DFT results

Crystal	Symmetry	Theory	Bulk modulus [GPa]
In4ZrSe2S6	R3m, no. 160	r2SCAN+rVV10	54
ZrAlSi	Cmcm, no. 63	DFT-r2SCAN	114